First-principles data

crystal	space group	theory	atomic volume [Å³/atom]
hexagonal MoNbS4	No. 187	optB88-vdW	19